{"compound": "F₈NiPd₂", "space_group": "C2/m, #12", "method": "SOGGA", "remark": "not the ground state", "DOS within ~0.4 eV of EF [states/eV per atom]": 0.492, "spin polarisation of the electronic states near the Fermi level [%]": -36.21, "largest on-site spin moment [μB]": 1.592}
{"compound": "Pt3Ni5Ge5Si3", "space_group": "Cm", "system": "neutral Ni-on-Ge antisite (site 2 of 4), 32-atom cell", "method": "r2SCAN", "remark": "doubtful: the average over energy may be far from the value at the Fermi level itself, and can even change the other way", "DOS within ~0.4 eV of EF [states/eV per atom]": 0.403}
{"compound": "InNi₆V", "space_group": "P4/mmm, #123", "method": "HSE12s", "remark": "doubtful: the average over energy may be far from the value at the Fermi level itself, and can even change the other way", "DOS within ~0.4 eV of EF [states/eV per atom]": 0.304}
{"compound": "Ir3Pt", "space_group": "I4/mmm", "system": "neutral Ir vacancy (site 2 of 2), 32-atom cell", "method": "rev-vdW-DF2", "DOS within ~0.4 eV of EF [states/eV per atom]": 1.129}